Computed values

MgZn2(AsO4)2 (space group P21/c), Dy on Zn's site, in the growth that favours it most by r²SCAN with HSE06 band edges -> E<sub>form</sub> at the VBM (q = +1) -1.29 eV, E<sub>form</sub> at the VBM (q = -1) 7.45 eV
Cu<sub>2</sub>InBSe<sub>4</sub> (space group I-4), In-on-Cu antisite defect, 2c site (0, 0.5, 0.25) by r²SCAN with HSE06 band edges -> ZPL (h⁺ capture at q = +1) 1.00 eV, E<sub>rel</sub> (h⁺ capture at q = +1) 0.29 eV, average phonon energy for hole capture in charge state +1 27 meV, Huang–Rhys factor (lower bound) for hole capture in the +1 charge state 10.5, classical hole capture barrier (q = +1) 0.45 eV, free-to-bound emission peak (radiative hole capture, initial q = +1) 0.72 eV
W<sub>2</sub>O<sub>3</sub>(PO<sub>4</sub>)<sub>2</sub> (space group Pnma), Li at an interstitial site by r²SCAN with HSE06 band edges (remark: further charges may be stable) -> FWHM at 300 K of the luminescence from hole capture by a centre of charge 0 0.65 eV
SnC<sub>2</sub>O<sub>4</sub> (tin(II) oxalate) (space group C2/c), (11-1) face, terminated by SnO over O, from the bulk band edges by HSE06 -> ionization potential (IP) 6.60 eV
Ba4B2ON4 (space group Cmce), Be on B's site by r²SCAN with HSE06 band edges (remark: further charges may be stable) -> unpaired-electron count n<sub>unp</sub> at a net charge of 0 1, unpaired-electron count n<sub>unp</sub> at a net charge of -1 0.00
Li<sub>6</sub>Ho(BO<sub>3</sub>)<sub>3</sub> (space group P2<sub>1</sub>/c), Be-for-B substitution, 4e site at (0.41, 0.64, 0.34), most favorable growth conditions for the defect by r²SCAN with HSE06 band edges -> defect formation energy with E<sub>F</sub> halfway between the VBM and CBM 0.19 eV
BaGdFe2O5 (space group Pmma), (001) surface, ending in half a plane of Ba2O2 over Fe by r²SCAN+U -> site-projected magnetic moment of the outermost Fe atoms 3.67 Bohr magnetons, site-projected magnetic moment of the outermost Gd atoms 6.88 Bohr magnetons
β-gallium oxide (space group C2/m), Li–S defect pair (Li<sub>Ga</sub>–S<sub>O</sub>) by PBE0 -> E<sub>b</sub> (energy cost of separating the pair) for Li<sub>Ga</sub><sup>0</sup> + S<sub>O</sub><sup>2+</sup> ⇌ (Li<sub>Ga</sub>–S<sub>O</sub>)<sup>2+</sup> 4.23 eV, E<sub>b</sub> (energy cost of separating the pair) for Li<sub>Ga</sub><sup>2-</sup> + S<sub>O</sub><sup>2+</sup> ⇌ (Li<sub>Ga</sub>–S<sub>O</sub>)<sup>0</sup> 2.29 eV, E<sub>b</sub> (energy cost of separating the pair) for Li<sub>Ga</sub><sup>2-</sup> + S<sub>O</sub><sup>0</sup> ⇌ (Li<sub>Ga</sub>–S<sub>O</sub>)<sup>2-</sup> 0.31 eV
barium titanium sulfide (Ba<sub>3</sub>TiS<sub>5</sub>) (space group I4/mcm), interstitial Ti by r²SCAN+rVV10 with HSE06 band edges (remark: further charges may be stable) -> unpaired-electron count n<sub>unp</sub> at a net charge of +3 1, unpaired-electron count n<sub>unp</sub> at a net charge of +2 2, unpaired-electron count n<sub>unp</sub> at a net charge of +1 3
(V<sub>x</sub>Ru<sub>1−x</sub>)<sub>2</sub>O<sub>5</sub> (x = 0.625) (space group Pmmn), random alloy by r²SCAN+rVV10 -> mixing energy 43.7 meV per atom, mixing enthalpy interaction parameter 0.653 eV per shared site, density ρ 4.33 g/cm^3, relative excess volume V^E/V<sub>Vegard</sub> -3.4 %
C<sub>20</sub>H<sub>26</sub>O<sub>16</sub>Zn<sub>2</sub>(1-10) (space group P-1), terminated by O (out of ZnC<sub>3</sub>HO<sub>2</sub>) over H, C, O, ZnC<sub>3</sub>HO (out of ZnC<sub>3</sub>HO<sub>2</sub>) and CO, from the bulk band edges by r²SCAN+rVV10 -> conduction band minimum below the vacuum level 3.22 eV
magnesium scandium gallium oxide (MgScGaO<sub>4</sub>) (space group Imma), Mg vacancy by r²SCAN with HSE06 band edges (remark: further charges may be stable) -> zero-phonon line (ZPL) for electron capture at q = -1 2.79 eV, relaxation energy for electron capture in charge state -1 1.19 eV, average phonon energy for electron capture in charge state -1 56 meV, lower limit of the Huang-Rhys parameter for electron capture at q = -1 21.0, configuration-coordinate crossing-point barrier for electron capture by the -1 charge state 0.54 eV, photoluminescence peak energy for radiative recombination of a conduction-band electron with the defect in charge state -1 1.61 eV